Calculated properties

With binary-encounter-Bethe (BEB) theory on G0W0 levels//ωB97X-D3(BJ), we obtain for gaseous Ga(NCO)3 (name: tris(isocyanato)gallium) (remark: not checked against measurements) a total electron-impact ionization cross section at 100 eV of 15.8 Å², a total electron-impact ionization cross section at 200 eV of 13.7 Å², a total electron-impact ionization cross section at 500 eV of 8.76 Å² and a total electron-impact ionization cross section at 1000 eV of 5.54 Å².

Calculations on polar orthorhombic Hf₀.₇₅Zr₀.₂₅O₂ (space group 29) with cation-site Gd at 6.25% and compensating O vacancies on 1.56% of the O sublattice (zero stress, single Hf₂₃Zr₇Gd₂O₆₃ SQS, homogeneous polarization switching via Pbcm, O ions crossing the cation planes) with DFT (LDA) (remark: not checked against measurements) yield a polarization switching barrier of 150.1 meV per formula unit, an energy difference between the reversed and initial states at fixed dopant positions of 2.3 meV per formula unit and a half the switched polarization along c of 66.4 μC/cm².

With B3LYP-D4/C-PCM, we obtain for the second transition state in the aqueous cleavage of the Si-C bond of Si(OH)3-CH3 (a cluster model of a low-k organosilicate) by acid hydrolysis with H3O⁺ (no further explicit waters, etchant at 1 mol/L, direct path with no adduct; at this point: Si-O forms and Si-C breaks) a Si–C(leaving group) distance of 2.404 Å, an imaginary frequency magnitude of 115 cm^-1, a bond-forming Si–O distance of 2.913 Å and an angle between the forming bond and the leaving-group bond of 155 deg.

Calculations on the recoil ejection of Co from the surface of clean Co(0001) surface (outermost Co with 9 Co–Co bonds to the surface, kicked 25° from the outward normal at a random open azimuth, 0.63 nm² cell, 0 K) with r2SCAN molecular dynamics (remark: this method missed its lab check on differences between elements' cohesive energies; a weaker kick sends it skimming sideways, and might free it in the end; from the kinematics of one elastic head-on hit from behind, so not a sputtering threshold) yield a lowest helium-ion bombardment energy capable of producing the threshold recoil of 32.3 eV, a lowest neon-ion bombardment energy capable of producing the threshold recoil of 10.1 eV, a lowest argon-ion bombardment energy capable of producing the threshold recoil of 7.99 eV, a lowest krypton-ion bombardment energy capable of producing the threshold recoil of 7.93 eV, a lowest xenon-ion bombardment energy capable of producing the threshold recoil of 9.00 eV and an electron energy at which the maximum energy transfer T_max equals the threshold recoil energy of 176 keV.

With harmonic transition-state theory on r2SCAN+rVV10//rev-vdW-DF2, we obtain for the reaction Si₃H₈* → SiH₃SiHSiH₃* + H* on Si-terminated tetragonal MoSi₂(112) precovered with 1.8 C₆H₆ per nm² (1.65 nm² of surface per periodic cell) (remark: the same calculation in rev-vdW-DF2 missed its lab check on clean surfaces' barriers; an adsorbed state may be short-lived) a log10 of the reverse rate coefficient in s⁻¹ per surface site at 300 °C, for unit coverages of the reacting species of 0.0.

With RPBE//rev-vdW-DF2, we obtain for a SiHI₂ surface species on the silicon termination of C54-TiSi₂(111) with N(CH₃)₂ preadsorbed at an areal density of 3.7 nm⁻² (1.36 nm² of surface per periodic cell) (remark: the same calculation in rev-vdW-DF2 missed its lab check on clean surfaces; the layer rearranges into a higher form than its reference, and a lower one may exist) a reaction energy to form it from the gases HI, SiH₄ and H₂ of 0.01 eV and a shift in adsorption energy vs. the clean surface (positive if weaker) of 1.48 eV.

With HSE06 ΔSCF on r2SCAN+rVV10 geometries, we obtain for a surface O atom (bonded to H and Hf, and to Si of the adsorbate; donating an H bond to O; 0.2 Å above the adsorbate-free surface's top heavy atom) beside intact adsorbed SiI4 on hydroxylated monoclinic HfO2(-111), with 2.3 terminal OH and 2.3 bridging OH per nm² (coverage 0.76 per nm²) (remark: its lab check passed, but had no case like this; partly dissociated, with a bond stretched by over 18%; at best metastable, as a reacted form is lower) an O 1s binding energy (referenced to the vacuum level of the adsorbate-free surface, calibrated to one measured line) of 537.74 eV and an O 1s binding energy shift relative to the substrate peak of 2.54 eV.

With r2SCAN+rVV10, we obtain for a tetragonal BaTiO₃(001) thin film (space group P4mm) with chromium (001) top and bottom electrodes shorted together (16 cation planes thick, ending in TiO2 below and BaO above, bcc Cr strained to fit the film, abrupt single-domain model, polarized away from the top interface, reached by spontaneous reversal from the opposite polarity) (remark: not checked against measurements; carriers spilled into the film in r2SCAN+rVV10, so barriers and fields reflect a pinned band edge, not the interface) a normal component of the zero-field polarisation for the structure at the film's mid-thickness of 36.4 μC/cm² and an electric displacement D at the film center of 37.2 μC/cm².

With DFT-HSE06, we obtain for Pd on In's site in zinc-blende InP (space group F-43m) (net spin 2 μB at charge -1 and 1 μB at charge -2) (remark: the spin is unsure) a configuration coordinate displacement ΔQ for the -1/-2 transition of 2.97 amu^½ Å and a ΔR_max between charge states -1 and -2 of 0.11 Å.

With LAK on r2SCAN geometries, we obtain for an O atom (bonded to 2 Ga and 1 Zn; 3.12 Å from the defect) at interstitial H (charge -1; as a hydroxyl; nearest metals Ga at 2.4 Å, Ga at 2.5 Å, Ga at 2.6 Å, Ga at 2.6 Å and Ga at 2.9 Å) in amorphous Ga-Zn oxide (Ga:Zn = 5:1) (remark: such values missed their lab check; a learned potential made the glass; metals trap two of the electrons; includes a lasting rearrangement of the glass) a nuclear quadrupole coupling constant C_Q of ¹⁷O of 5.04 MHz.

With G0W0 from r2SCAN + r2SCAN+rVV10 relaxation energies, we obtain for Pb substituting for Ge in cristobalite-like germanium(IV) selenide (space group I4̄2d) (remark: spin-orbit coupling matters here, and is left out; not converged with the cell's size; not checked against measurements) a charge-state transition level (2−/0) referenced to the VBM of 1.74 eV.

With PBEsol on r2SCAN geometries, we obtain for an added Ni atom in a-HfSiO₄ (q = -1 e, Fermi level in mid-gap, arithmetic mean over the global-minimum sites of the cells) (remark: not checked against measurements; a learned potential made the glass) a dissolution energy relative to bulk Ni of 3.83 eV and an incorporation energy relative to an isolated Ni atom of -1.63 eV.